Within RPBE, In4AlGaP3As3 (Cm) (remark: doubtful: it includes the strain energy of another functional's geometry) is found to have an energy of mixing from In4Ga2P3As3 and In4Al2P3As3 in the P1 structure of -2.232 meV/atom.